Computed values

We ran DFT-HSE06 on a single H₂O (molecular or dissociated into 2 OH) in a-GaZnO (Ga:Zn = 2:1) (at a site beside a void where it rests at charge 0 as a whole molecule, with O bonded to Zn at 2.05 Å) (remark: a learned potential made the glass; not checked against measurements, and a related check on crystals missed; one site in one model) and found that its reaction energy for dissociation of the molecule into two hydroxyls is 0.22 eV.

We ran HISS on a single H₂O (molecular or dissociated into 2 OH) in a-GaZnO (Ga:Zn = 1:2) (at a site beside a void where it rests at charge 0 as two hydroxyls, with O bonded to Ga at 1.92 Å, Zn at 2.00 Å, Zn at 2.19 Å, and O bonded to Ga at 1.86 Å, Zn at 1.95 Å) (remark: a learned potential made the glass; not checked against measurements, and a related check on crystals missed; one site in one model) and found that its reaction energy for dissociation of the molecule into two hydroxyls is -0.27 eV.